Simulation summary

Calculations on the neutral point defect O$_{i}$ in K$_4$Ta$_3$NbO$_{12}$ in Im$\bar{3}$m, No. 229 (40-atom cell, from the pure elements) with SevenNet-0 (machine-learned potential) yield a defect formation energy of 1.70 eV. With HSE06, we obtain for N substituting for B (9-fold site) in Ba2Pd5B4 in C2/m (1 in 12) a density of states within about 0.4 eV of the Fermi level of 0.169 states/eV per atom. Calculations on a sheet of CuNb2Se6 with mBEEF yield a work function of 5.36 eV. With r2SCAN, we obtain for erbium iron boride (ErFe2B2) in I4/mmm a density of states within about 0.2 eV of the Fermi level of 1.156 states/eV per atom, a spin polarisation near the Fermi level of -66.54 % and a largest spin moment on one atom of 2.769 μB. Calculations on the point defect Ge$_{As}$ in Co$_2$AsO$_4$Cl in P2$_1$/m, No. 11 (1 in 4) with PBEsol yield a net spin moment of the cell of 25 μB and a largest spin moment on one atom of 2.519 μB. With PBEsol, we obtain for the (100) face of LaPdGeP in P4/nmm, No. 129 (12.5 Å film) a surface energy of 1.26 J/m². Calculations on the neutral point defect v$_{S}$ (2-fold site) in In$_2$S$_3$ in Cm, No. 8 (35-atom cell) with r2SCAN yield a mean outward shift of the defect site's first shell of neighbours of -0.359 Å and a largest shift of a host atom of 0.470 Å. With PBEsol, we obtain for the (001) surface of Pd8InGa2 in Immm (12.1 Å film) a surface energy of 1.68 J/m².